Calculated properties

We ran r2SCAN+U on hexagonal perovskite Ba3Fe2TeO9 and found that its formation energy is -2.29 eV/atom.